DFT results

According to DFT (r2SCAN), Pt7 Zn3 (C2/m) has a mean Bader basin volume (Pt) of 16.7 Å³ and a mean Bader basin volume (Zn) of 9.9 Å³.
At the hybrid DFT (HSE06) level, C13H12N2O (P-1) shows a calculated band gap of 4.17 eV.